Simulation summary

compound  space group  case  functional  result
Zr3PdPtNiAl3  P-6  -  r2SCAN  enthalpy of formation -0.88 eV per atom
RuRh2Pt  I4/mmm  -  PET-OMat-S (machine-learned potential)  lowest zone-center optical phonon frequency (negative if imaginary) 149.3 1/cm
triclinic Y₃CuAl₃  P-1, No. 2  neutral Cu antisite on the Al site (next to 3 Cu), vs. pure elements, 28 atoms/cell  SevenNet-l3i5 (machine-learned potential)  formation energy E_f 0.73 eV
triclinic Ga₅AlP₅As  P1, No. 1  P-site S (site 4 of 5), substituted fraction x = 1/10  r2SCAN  unit-cell parameter a 3.866 Å; lattice constant b 6.889 Å; lattice parameter c 10.22 Å; average distance from the impurity site to the 4 nearest atoms 2.440 Å; relative change in volume per atom 0.676 %
monoclinic Na₂CoSnO₄  P2/m, No. 10  Sn-site Bi, substituted fraction x = 1/4  r2SCAN+rVV10  substitution energy 2.85 eV
YB2C  Pbam  (010) surface, 13.6 Å film  HSE06  electron work function 3.29 eV
tetragonal HfZr₄C₄N  I4/mmm, No. 139  -  MACE-MPA-0 (machine-learned potential)  GH 191.9 GPa; Young's modulus E in the Hill approximation 465.7 GPa; elastic stiffness coefficient c11 520.2 GPa; elastic stiffness coefficient c12 148.4 GPa; elastic stiffness coefficient c13 140.7 GPa; elastic stiffness coefficient c33 537.4 GPa
orthorhombic BaGa₂B₂O₇  Cmcm, No. 63  -  DSH  theoretical largest gap near EF 8.055 eV; theoretical HOMO-LUMO energy gap ΔEHL 8.055 eV